Q: What does DFT-PBEsol give for Ta3CrRu4 [Im-3m]?
A: The density of states within about 0.2 eV of the Fermi level is 0.725 states/eV per atom, the spin polarisation near the Fermi level is 44.33 %, the shear modulus (Hill average) is 77.27 GPa, the Young's modulus (Hill average) is 211.2 GPa, the elastic constant C11 is 312.4 GPa and the elastic constant C12 is 239.7 GPa.